First-principles data

(0 1 0) ordered Cd0.5Zn0.5O surface in Cmc21, no. 36, 6.3-Å-thick slab; r2SCAN+SOC; calculated minimum direct band gap 0.653 eV
Sr2Mn2OSe2F2 in I4/mmm, no. 139, As_Se center, substituted fraction x = 1/8; r2SCAN+rVV10 (remark: doubtful: it includes the strain energy of another functional's geometry); substitution energy 1.81 eV
Co-Al compound Co2Al5 in P63/mmc, no. 194, Ag_Co center (12-fold site), substituted fraction x = 1/8; PBEsol; N(E) within ~0.4 eV of EF 0.302 states/eV per atom
Sc4PtPd2Zn in C2/m; HISS; N(E) within ~0.4 eV of EF 0.461 states/eV per atom
TiMoAlC (titanium molybdenum aluminum carbide) in P63mc, no. 186, (11-20)-oriented surface, 4.5-Å-thick slab; PBEsol; N(E) within ~0.2 eV of EF 0.621 states/eV per atom
Sr2NiGe (strontium nickel germanide) in R3m, no. 160; PBEsol; incompressibility 26 GPa
Nb-W-Mo compound NbWMo in C2/m, no. 12; r2SCAN+SOC; N(E) within ~0.2 eV of EF 0.469 states/eV per atom
AlB2-type niobium diboride; HSE06; N(E) within ~0.4 eV of EF 0.298 states/eV per atom